Simulation summary

| Compound | Case | Theory | Remark | Bond length N-H [Å] | Shortest bond length N-Si [Å] | Longest bond length N-Si [Å] | Bond length N-Al (to the adsorbate) [Å] |
|---|---|---|---|---|---|---|---|
| amorphous Si3N4 with 4.3 F and 4.3 NH per nm² | surface N atom (bonded to H and 2 Si, and to Al of the adsorbate; 0.8 Å below the adsorbate-free surface's top heavy atom) beside intact adsorbed AlCl3, coverage 0.86 per nm² | r²SCAN+rVV10 | one small patch, and a learned potential made the glass; the surface is metastable, as it has a lower form | 1.03 | 1.80 | 1.83 | 1.95 |